{"compound": "KV3Sb5", "space_group": "P6/mmm", "system": "Si substituting for Sb (3-fold site), 1 in 15", "method": "HSE06", "remark": "doubtful: it includes the strain energy of another functional's geometry", "substitution energy [eV]": 0.32}
{"compound": "wurtzite-stannite Cu2HgGeS4", "space_group": "No. 31", "system": "Ga_Ge, 1 out of 4", "method": "TM", "remark": "doubtful: it includes the strain energy of another functional's geometry", "substitution energy [eV]": -0.58}